First-principles data

crystal & symmetry & theory & remark & enthalpy of formation [eV/atom] \\
\hline
HfTaTi2Se8 & Cm & OFR2 & doubtful: it includes the strain energy of another functional's geometry & -1.18 \\
TiNbCo2Pt2Al2 & C222 & DFT-LDA & doubtful: it includes the strain energy of another functional's geometry & -0.65 \\
BaCaPdO3 & C2/c & MACE-MPA-0 (machine-learned potential) & - & -2.07 \\
Cu$_3$CoSe$_4$ & P$\bar{4}$3m, #215 & TM & doubtful: it includes the strain energy of another functional's geometry & -0.07 \\
Zr$_4$SiC$_2$ & Cmcm, #63 & PET-MAD-S 1.6 (machine-learned potential) & - & -0.95 \\
ordered In$_{0.5}$Ga$_{0.5}$Sb & Pmc2$_1$, #26 & HSE & doubtful: it includes the strain energy of another functional's geometry & -0.22 \\
Y$_2$AlN$_3$ & C2/m, #12 & MACE-MPA-0 (machine-learned potential) & - & -1.36 \\
La$_2$Cu$_2$O$_5$ & Pbam, #55 & GGA-PBEsol & - & -2.20 \\
CrTiZrN$_3$ & I4mm, #107 & r²SCAN & - & -1.50 \\
Hf$_8$Sn & I4/mmm, #139 & OFR2 & doubtful: it includes the strain energy of another functional's geometry & -0.11 \\
Ta4Mo & I4/m & HSE & doubtful: it includes the strain energy of another functional's geometry & -0.12 \\
Mn$_2$CoIrNi$_5$ & Cm, #8 & r²SCAN & - & -0.12 \\
HfMoN & P4/nmm, #129 & MS-B86bl & doubtful: it includes the strain energy of another functional's geometry & -1.10 \\
InPbClI2 & Cmcm & rVV10 & - & -1.02 \\
BiSb$_3$Si$_6$S$_{18}$ & P3, #143 & r²SCAN & - & -0.50 \\
Sc$_3$RhAl$_3$Si$_2$ & P$\bar{6}$2m, #189 & HSE & doubtful: it includes the strain energy of another functional's geometry & -0.98 \\